Calculations on Al1 Hf1 Ir1 (Pnma) with DFT-r2SCAN yield an Ir quadrupolar coupling magnitude of 569 MHz and a highest Ir NQR frequency of 328 MHz.
Calculations on La8CoIrPd2 (P2/m) with DFT-r2SCAN yield an Ir quadrupolar coupling magnitude of 442 MHz and a highest Ir NQR frequency of 249 MHz.
Calculations on Mg8IrAu2 (C2/m) with DFT-r2SCAN yield an Au quadrupolar coupling magnitude of 168 MHz and a highest Au NQR frequency of 88.3 MHz.
Calculations on Au2 Ca1 In4 (Cmmm) with DFT-r2SCAN yield an Au quadrupolar coupling magnitude of 295 MHz and a highest Au NQR frequency of 149 MHz.
With r2SCAN+U, we obtain for CaCoO(AsO4) (P212121) a Co quadrupolar coupling magnitude of 27.8 MHz, a highest Co NQR frequency of 5.86 MHz, an electric field gradient Vzz at As of -4.79 ×10²¹ V/m², an EFG asymmetry parameter η at the As site of 0.88, an As quadrupolar coupling magnitude of 36.0 MHz and a highest As NQR frequency of 20.2 MHz.
With DFT-r2SCAN, we obtain for B4 Ir2 Rh3 Sr2 (Fmmm) an Ir quadrupolar coupling magnitude of 631 MHz and a highest Ir NQR frequency of 317 MHz.
With DFT-r2SCAN, we obtain for Au1 Ta2 (Fmmm) an Au quadrupolar coupling magnitude of 353 MHz and a highest Au NQR frequency of 182 MHz.
With DFT-r2SCAN, we obtain for B4 Ba2 Ir2 Rh3 (Fmmm) an Ir quadrupolar coupling magnitude of 679 MHz and a highest Ir NQR frequency of 339 MHz.
Calculations on Au1 Co1 Se2 (P21/m) with DFT-r2SCAN yield an Au quadrupolar coupling magnitude of 527 MHz and a highest Au NQR frequency of 263 MHz.
With DFT-r2SCAN, we obtain for BaAuGa3 (I4mm) an Au quadrupolar coupling magnitude of 68.6 MHz and a highest Au NQR frequency of 34.3 MHz.
With DFT-r2SCAN, we obtain for Ba2 In3 Pd1 Pt4 (P-4m2) a Pd quadrupolar coupling magnitude of 13.4 MHz and a highest Pd NQR frequency of 4.02 MHz.
Calculations on Au2 Ni1 Zn2 (C2/m) with DFT-r2SCAN yield an Au quadrupolar coupling magnitude of 83.6 MHz and a highest Au NQR frequency of 42.0 MHz.
With DFT-r2SCAN, we obtain for Co1 Ga3 Ir2 (P4/mmm) an Ir quadrupolar coupling magnitude of 53.0 MHz and a highest Ir NQR frequency of 26.5 MHz.
Calculations on Na3Zn2AuO6 (C2/m) with DFT-r2SCAN yield an Au quadrupolar coupling magnitude of 21.7 MHz and a highest Au NQR frequency of 11.4 MHz.
Calculations on Ga1 Ir2 Nb2 Sb1 (I-42d) with DFT-r2SCAN yield an Ir quadrupolar coupling magnitude of 209 MHz and a highest Ir NQR frequency of 118 MHz.
With DFT-r2SCAN, we obtain for Cu2HgSiSe3S (Cm) a Hg quadrupolar coupling magnitude of 140 MHz and a highest Hg NQR frequency of 72.4 MHz.